[r²SCAN] FeB (iron monoboride), film, in (010) orientation,, ~7 Å thick, outermost Fe replaced by Mn: density of states within about 0.2 eV of the Fermi level = 0.429 states/eV per atom, spin polarisation near the Fermi level = -50.27 %, largest spin moment on one atom = 2.897 μB
[r²SCAN] hcp rhenium: density of states within about 0.2 eV of the Fermi level = 0.735 states/eV per atom
[GGA-PBE] ZrTiSi₂ [Pmn2₁]: density of states within about 0.2 eV of the Fermi level = 0.305 states/eV per atom
[GGA-PBEsol] LaCuSb₂(100) surface [P4/nmm], 8.7 Å thick film: density of states within about 0.2 eV of the Fermi level = 0.376 states/eV per atom
[LDA] Ti₃MoN₂(100) surface [Imm2], 8.2 Å thick film: density of states within about 0.2 eV of the Fermi level = 0.756 states/eV per atom
[r2SCAN+rVV10+SOC] MnP-type palladium monosilicide(001) surface, 12.2 Å thick film: density of states within about 0.2 eV of the Fermi level = 0.378 states/eV per atom
[GGA-PBE] TiCo₂Al(110) surface [P4/mmm], 4.2 Å thick film: density of states within about 0.2 eV of the Fermi level = 0.849 states/eV per atom, largest spin moment on one atom = 0.000 μB
[PBE+D3(BJ)] CuBi(101̄0) surface [P6₃/mmc], 7.5 Å thick film: density of states within about 0.2 eV of the Fermi level = 0.291 states/eV per atom
[GGA-PBEsol] Ti₂GeSi₃(110) surface [C222₁], 11.9 Å thick film: density of states within about 0.2 eV of the Fermi level = 0.573 states/eV per atom
[PBE+SOC] TaC (tantalum carbide), film, in (001) orientation,, roughly 11 angstroms thick: density of states within about 0.2 eV of the Fermi level = 0.351 states/eV per atom
[GGA-PBE] β-brass (CuZn) [Pm-3m]: density of states within about 0.2 eV of the Fermi level = 0.240 states/eV per atom, mean Fermi velocity = 13.70 10⁵ m/s
[GGA-PBE] Zr₂Fe(101) surface [I4/mcm], 10.4 Å thick film: density of states within about 0.2 eV of the Fermi level = 1.204 states/eV per atom
[r²SCAN] TaW₂Mo₂(100) surface [C2/m], 12.9 Å thick film: density of states within about 0.2 eV of the Fermi level = 0.644 states/eV per atom
[GGA-PBE] Ta2Si [I4/mcm]: density of states within about 0.2 eV of the Fermi level = 0.530 states/eV per atom
[GGA-PBE] L12 LaPd3 [Pm-3m], (111) surface, 4.8 Å film: density of states within about 0.2 eV of the Fermi level = 0.351 states/eV per atom
[r²SCAN] Zr2CN [R-3m], (10-10) surface, 4.7 Å film: density of states within about 0.2 eV of the Fermi level = 0.516 states/eV per atom
[GGA-PBEsol] CeFeSi [P4/nmm] (remark: doubtful): density of states within about 0.2 eV of the Fermi level = 1.271 states/eV per atom, spin polarisation near the Fermi level = 30.60 %
[LDA] NiAs-type SnCu(101̄0) surface [P6₃/mmc], 3.6 Å thick film: density of states within about 0.2 eV of the Fermi level = 0.519 states/eV per atom
[GGA-PBEsol] Hf3Ge2 [P4/mbm], (100) surface, 10.8 Å film: density of states within about 0.2 eV of the Fermi level = 0.892 states/eV per atom
[GGA-PBEsol] TiCrC₂(112̄0) surface [R3̄m], 5.9 Å thick film (remark: doubtful): density of states within about 0.2 eV of the Fermi level = 0.591 states/eV per atom
[PBE+D3(BJ)] Ta₂Nb₂SSe₇ [Cm], freestanding sheet, 2-layer: density of states within about 0.2 eV of the Fermi level = 0.563 states/eV per atom
[GGA-PBEsol] ZrC (zirconium carbide), film, in (001) orientation,, ~12 Å thick, outermost Zr replaced by Ti: density of states within about 0.2 eV of the Fermi level = 0.191 states/eV per atom
[GGA-PBEsol] fcc rhodium(110) surface, 10.7 Å thick film: density of states within about 0.2 eV of the Fermi level = 1.570 states/eV per atom
[rev-vdW-DF2] PdPtSTe [R3m], freestanding sheet, 1-layer: density of states within about 0.2 eV of the Fermi level = 0.643 states/eV per atom
[GGA-PBEsol] TiSi [Cmmm], (010) surface, 6.3 Å film: density of states within about 0.2 eV of the Fermi level = 0.756 states/eV per atom
[WC] NiAgAl₂(112̄0) surface [R3̄m], 7.0 Å thick film: density of states within about 0.2 eV of the Fermi level = 0.613 states/eV per atom
[RPBE] ZrTa2Si6 [C222]: density of states within about 0.2 eV of the Fermi level = 0.227 states/eV per atom
[r2SCAN+rVV10] LiNiOS(112̄0) surface [P3m1], 7.5 Å thick film: density of states within about 0.2 eV of the Fermi level = 0.457 states/eV per atom
[GGA-PBE] IrPtAl₃(112̄0) surface [P3m1], 8.4 Å thick film: density of states within about 0.2 eV of the Fermi level = 0.478 states/eV per atom
[GGA-PBEsol] TiMoC₂(112̄0) surface [R3̄m], 6.1 Å thick film: density of states within about 0.2 eV of the Fermi level = 0.518 states/eV per atom
[GGA-PBEsol] Mo [Im-3m]: density of states within about 0.2 eV of the Fermi level = 0.623 states/eV per atom, mean Fermi velocity = 7.911 10⁵ m/s
[PW91] Si₅C [P3m1]: density of states within about 0.2 eV of the Fermi level = 0.094 states/eV per atom